{"compound": "1T-hafnium ditelluride", "space_group": "P-3m1", "system": "shear strain of +0.75% between the [1-100] and [11-20] directions", "method": "r2SCAN+D3(BJ)", "computed band gap [eV]": 0.0}
{"compound": "Au2HgSiS3Se", "space_group": "Cm", "system": "lattice fixed to that of Ag2HgSiS3Se", "method": "M11", "remark": "doubtful", "computed band gap [eV]": 5.4}
{"compound": "CsS3Br", "space_group": "R3m", "system": "lattice fixed to that of CsS3Cl", "method": "HSE", "computed band gap [eV]": 2.6}
{"compound": "L12 TiPt3", "space_group": "Pm-3m", "system": "-3% uniaxial strain along [110], other dimensions held", "method": "r²SCAN", "computed band gap [eV]": 0.0}
{"compound": "Cu2AgIn4", "space_group": "R-3m", "method": "HSE", "computed band gap [eV]": 0.0}
{"compound": "Lu2HfN2S2", "space_group": "I4/mmm", "method": "rMS-RPBEl", "computed band gap [eV]": 0.8}
{"compound": "wurtzite-stannite Cu2HgGeS4", "space_group": "Pmn21", "system": "at 8 GPa", "method": "r2SCANh", "computed band gap [eV]": 1.4, "measured": "Cu2HgGeS4 (high-temperature orthorhombic, Pmn21) at ambient pressure: band gap = 1.6 eV"}
{"compound": "CaK2Se2", "space_group": "P-3m1", "method": "PBEsol+D3(BJ)", "computed band gap [eV]": 2.0}